Simulation summary

Formula  Case  Theory  Remark  Centre energy of the second-lowest majority-spin W d band in the conduction band relative to Ev [eV]  Minimum energy of the second-lowest majority-spin W d band within the conduction band, measured from the valence-band edge [eV]  Highest energy of the second majority-spin W d-like level from the bottom in the conduction band above the top of the valence band [eV]  Occupation of the second-lowest majority-spin W d level in the CB [%]  Localisation on W of the next-to-lowest majority-spin W d level in the conduction band [%]
In-site-doped InGaZnO4 (R3m, W/(W + In) = 4 at.%, N_W = 4.9×10²⁰ cm⁻³)  Ga–Zn layer-segregated crystal, periodically repeated neutral dopant, fixed undoped r2SCAN cell, 3m-symmetric site, no spin–orbit coupling  LAK on r2SCAN geometries  not checked against measurements; dopant states pin the Fermi level, so the carrier count is an estimate  2.56  2.55  2.57  70  75